Computed values

Within r2SCAN+rVV10, a free-standing (101) film of 6 cation layers cut from tetragonal (P42/nmc) Hf0.5Zr0.5O2 (indexed on a 3.6 × 3.6 × 5.2 Å cell, Hf and Zr in alternate planes, bare, doped with 1 Ca for Hf and 1 O vacancy per 45 Å² cell, dopants in the outermost cation layer) (remark: this method missed its lab check; the doped film is only metastable; the doped film is only metastable with the dopants in the middle; includes a rearrangement of a face with the dopants in the middle) is found to have a Ca segregation energy relative to the film centre, negative when favourable of -1.468 eV per Ca.